At the r2SCAN+rVV10 level, perovskite-type SrTiO3 in which hafnium replaces 1 of the titanium atoms in 4 formula units (stress σ = 0) (remark: not checked against measurements) shows a ΔE vs. 0.75 SrTiO3 (perovskite) + 0.25 SrHfO3 (perovskite) of 51.5 meV per formula unit.

According to PBEsol, a perovskite-type SrTiO3/SrHfO3 superlattice with (111) interfaces (alternating 3 and 1 cation planes, zero stress) (remark: not checked against measurements) has a ΔE vs. 0.75 SrTiO3 (perovskite) + 0.25 SrHfO3 (perovskite) of 56.2 meV per formula unit.

At the PBEsol level, perovskite-type SrTiO3 in which hafnium replaces 2 of the titanium atoms in 8 formula units (one SQS supercell, lattice and ions fully relaxed) (remark: not checked against measurements) shows a ΔE vs. 0.75 SrTiO3 (perovskite) + 0.25 SrHfO3 (perovskite) of 53.6 meV per formula unit.